wurtzite Al0.67Sc0.33N with 6.25% Ca on the cation sublattice compensated by V_N on 2.08% of N sites, stress-free, one quasi-random Al29Sc16Ca3N47 cell by r²SCAN+rVV10 => stiffened longitudinal acoustic velocity along c 8.66 km/s
aqueous cleavage of the Ge-Si bond of Ge(OSiH3)(SiH3)2-SiH3 (a cluster model of SiGe under its native oxide) by F⁻, 3 further explicit waters, etchant at 1 mol/L, associative path by ωB97M-V/SMD//B3LYP-D4 (remark: this method missed its lab check; no saddle was found, so a constrained structure stands in for it) => free energy of the Ge–F bond-forming transition state TS1 relative to the isolated reactants at 25 °C 49.9 kJ mol⁻¹
tantalum(III) nitride (P-6m2), freestanding nanowire (growth direction [10-10], diameter 0.99 nm), 36 atoms per repeat, as Ta18N18 by RPBE on rescaled r²SCAN geometries (remark: not checked against measurements) => energy ΔE above the bulk crystalline phase (T = 0 K) 0.819 eV atom⁻¹, excess energy per unit nominal surface area at 0 K 2.95 J/m²
interstitial O in amorphous Ga-Zn oxide (Ga:Zn = 1:5), at a site where it rests at charge 0 as a peroxide ion, with O bonded to Zn at 1.97 Å, Zn at 2.26 Å, Zn at 2.31 Å, Zn at 2.35 Å, and O bonded to Zn at 2.01 Å, Zn at 2.16 Å by r2SCAN (remark: a learned potential made the glass; not checked against measurements, and a related check on crystals missed; the RPA puts such levels lower in energy; one site in one model) => transition level ε(0/2−) measured down from the CBM 0.80 eV